At the B3LYP-D4/C-PCM level, the reaction in which HF2⁻ cleaves the B–O bond of the borosilicate glass model fragment B(OH)2-OSi(OH)3 in an aqueous medium (4 added explicit waters, c(etchant) = 1 mol/L, along the associative path) (remark: this method missed its lab check) shows a G(top) − G(bottom) at 25 °C for the two points that set the ωB97M-V barrier of 25.1 kJ/mol.

At the B3LYP-D4/C-PCM level, the aqueous cleavage of the Si-Si bond of SiH(OSiH3)(SiH3)-SiH3 (a cluster model of silicon's native oxide) by F⁻ with NH4⁺ (associative mechanism, 3 additional explicit waters, preformed etchant complex at 1 mol/L) (remark: this method missed its lab check) shows a G(top) − G(bottom) at 25 °C for the two points that set the ωB97M-V barrier of 91.6 kJ/mol.